Simulation summary

Crystal  Symmetry  Functional  Result
CsNaMg₂Sb₂  No. 99  DFT-LDA  volume 32.1 Å³ per atom
YNiCuZn  No. 160  HSE06 hybrid DFT  calculated energy gap 0.00 eV